First-principles data

1. In3Cu2Y3 (P-62m, no. 189), (10-10) surface, t_film = 12.9 Å: PET-OMat-S (machine-learned potential) γ_surf 1.2 J/m2
2. NbVO4 (C2/m, no. 12), (001) surface, t_film = 12.5 Å: AM05 (remark: doubtful: it includes the strain energy of another functional's geometry) γ_surf 0.8 J/m2
3. ZnCuRhHf (F-43m, no. 216), (110) surface, t_film = 10.9 Å: SOGGA (remark: doubtful: it includes the strain energy of another functional's geometry) γ_surf 1.9 J/m2
4. calcium copper oxychloride (I4/mmm, no. 139), (100) surface, t_film = 7.6 Å: r2SCAN meta-GGA γ_surf 0.8 J/m2